{"formula": "Sr2CrSbO6", "sg": "R-3, rhombohedral", "xc": "DFT (r2SCAN)", "E_form [eV atom⁻¹]": -2.56}
{"formula": "YbNiH", "sg": "Cmcm, orthorhombic", "xc": "DFT-PBE", "net magnetization [Bohr magnetons per atom]": 0.12}
{"formula": "Hf3TaAs2Te3", "sg": "R3m, rhombohedral", "xc": "r2SCAN+rVV10", "E_form [eV atom⁻¹]": -0.81}
{"formula": "HgHfF6", "sg": "R-3, rhombohedral", "xc": "r2SCAN0", "net magnetization [Bohr magnetons per atom]": 0.00}
{"formula": "Ag2BeI4", "sg": "I-42m, tetragonal", "xc": "r2SCAN+rVV10", "density [g cm⁻³]": 5.13, "ΔE vs. competing phases [meV atom⁻¹]": 15, "atomisation energy per atom [eV atom⁻¹]": 2.71}
{"formula": "CoNi3Zn2Al2", "sg": "P4/mmm, tetragonal", "xc": "DFT (r2SCAN)", "modulus of elasticity in shear [GPa]": 69, "Young's modulus [GPa]": 184}
{"formula": "BeMnAl2O6", "sg": "P-1, triclinic", "xc": "r2SCAN+U", "volume per atom [Å³ per atom]": 8.5}
{"formula": "AsHBr2", "sg": "P21, monoclinic", "xc": "r2SCAN+D4", "volume per atom [Å³ per atom]": 24.6}
{"formula": "Li3NiCu5Ge3", "sg": "P3m1", "xc": "DFT (r2SCAN)", "E_form [eV atom⁻¹]": -0.19}
{"formula": "BiXeF9", "sg": "P1", "xc": "r2SCAN+D4", "volume per atom [Å³ per atom]": 16.0}
{"formula": "ordered Li2Ba0.5Sr0.5", "sg": "P63mc, hexagonal", "xc": "DFT (r2SCAN)", "density [g cm⁻³]": 2.04, "ΔE vs. competing phases [meV atom⁻¹]": 4, "atomisation energy per atom [eV atom⁻¹]": 1.69, "DOS(EF) [per eV per atom]": 0.60}
{"formula": "Eu2TeI2", "sg": "P-3m1, trigonal", "xc": "r2SCAN+rVV10", "density [g cm⁻³]": 5.70, "ΔE vs. competing phases [meV atom⁻¹]": 10, "atomisation energy per atom [eV atom⁻¹]": 3.93}
{"formula": "MnO2", "sg": "Fd-3m, cubic", "xc": "r2SCAN+U", "transport spin polarization for the optimal current direction [%]": 0.0, "maximum altermagnetic spin splitting [eV]": 0.00, "avg. altermagnetic splitting ΔE_avg [eV]": 0.000, "energy gain of the most stable altermagnetic configuration over the lowest non-altermagnetic one [meV per magnetic atom]": -22.8}
{"formula": "As2Se3", "sg": "P-3m1", "measured": "As2Se3 (amorphous): density = 4.62 g/cm³ (bulk glass); As2Se3 (phase not stated): cohesive energy = 2.93 eV per atom (heats of formation)", "xc": "r2SCAN+rVV10", "density [g cm⁻³]": 5.50, "atomisation energy per atom [eV atom⁻¹]": 2.94}
{"formula": "CaCu2Si2", "sg": "I4/mmm, tetragonal", "case": "no spin", "xc": "DFT (r2SCAN)", "modulus of elasticity in shear [GPa]": 61, "Young's modulus [GPa]": 152}
{"formula": "Li3CaMg2Bi3", "sg": "Imm2", "xc": "hybrid DFT (HSE06)", "E_form [eV atom⁻¹]": -0.61}
{"formula": "ZrNi2", "sg": "Fd-3m", "xc": "DFT-PBE", "E_form [eV atom⁻¹]": -0.43}
{"formula": "LiMoF4", "sg": "P-1, triclinic", "xc": "DFT (r2SCAN)", "density [g cm⁻³]": 4.47, "ΔE vs. competing phases [meV atom⁻¹]": -12, "atomisation energy per atom [eV atom⁻¹]": 4.59}
{"formula": "Mg(OH)2", "sg": "Cmc21, orthorhombic", "measured": "Mg(OH)2 (brucite, P-3m1): density = 2.39 g/cm³ (given as specific gravity)", "xc": "r2SCAN+U+rVV10", "density [g cm⁻³]": 2.53}
{"formula": "NiMn2Cr3O8", "sg": "R-3m", "xc": "DFT (r2SCAN)", "volume per atom [Å³ per atom]": 10.5}
{"formula": "La2Ag2O2Br5", "sg": "C2/m", "xc": "DFT (r2SCAN)", "E_form [eV atom⁻¹]": -1.95}
{"formula": "ScCr2B4", "sg": "Immm, orthorhombic", "xc": "DFT (r2SCAN)", "net magnetization [Bohr magnetons per atom]": 0.00}
{"formula": "PtSi2O6", "sg": "P42/mnm, tetragonal", "xc": "r2SCAN+rVV10", "density [g cm⁻³]": 7.33, "ΔE vs. competing phases [meV atom⁻¹]": 111, "atomisation energy per atom [eV atom⁻¹]": 5.80}
{"formula": "TiTa3SiB", "sg": "Aem2, orthorhombic", "xc": "DFT (r2SCAN)", "net magnetization [Bohr magnetons per atom]": 0.00}